Simulation summary

| formula | case | method | remark | Fermi level, counted upwards from the conduction band minimum, at which the ion takes two electrons and parts into a neutral O vacancy and a distant ion (charge +1) [eV] |
|---|---|---|---|---|
| one F atom replacing one O atom in amorphous In-Ga-Zn oxide (In:Ga:Zn atomic ratio 1:3:2) | at an O site originally bonded to Ga at 1.86 Å, Ga at 1.89 Å, In at 2.19 Å | HSE06 (relaxed in HSE06) | a learned potential made the glass; not checked against measurements; one site in one model | 0.39 |